With r²SCAN on HSE06 geometries, we obtain for the Lu_{Hf} defect in hafnium oxide (Pca2₁, no. 29) (charge 0, spin 1/2, about C1 symmetry, nucleus: Hf with 7 O at 2.09 to 2.22 Å, 2.12 Å from the atom with the most spin) (remark: a lower, rearranged state exists; the defect's images may have set the spin's place; the electron may be partly the host's own; the isotropic part lacks core polarization) an isotropic ¹⁷⁷Hf hyperfine coupling a of -15.1 MHz and an axial ¹⁷⁷Hf hyperfine coupling b (A∥ = a + 2b) of -0.41 MHz.